Calculated properties

tetragonal BaAuSn₃ (I4mm); PBEsol+SOC; resistivity temperature coefficient α at 300 K 0.34 % per K; volume resistivity at 77 K 4.3 μΩ-cm; electrical resistivity ρ at 300 K of a 8 nm wire oriented along the most favourable of the three axes 33 μΩ-cm; current-weighted MFP at 300 K 13 nm; Drude scattering time τ at 300 K 13 fs; electronic part of the thermal conductivity at 300 K derived from the electrical resistivity via the W–F law 36 W/m-K
cubic ScCu₄In (F-43m), hole carriers; r²SCAN+SOC (remark: The undoped crystal's own electrons and holes change the coefficient by 10 μV/K or more up to 10²¹ per cm³ at 300 K, up to 10²¹ at 600 K and up to 10²¹ at 900 K, and the second set's often at heavier doping and lower temperature too. Those values hang on the overlap, and on giving electrons and holes the same relaxation time. r2SCAN can close a real gap. HSE06 gives these bands no gap); Seebeck coefficient at 900 K and a carrier concentration of 1e+18 cm⁻³ 20 μV/K; Seebeck coefficient at 900 K and a carrier concentration of 1e+19 cm⁻³ 21 μV/K; Seebeck coefficient at 900 K and a carrier concentration of 1e+20 cm⁻³ 34 μV/K; Seebeck coefficient at 900 K and a carrier concentration of 1e+21 cm⁻³ 97 μV/K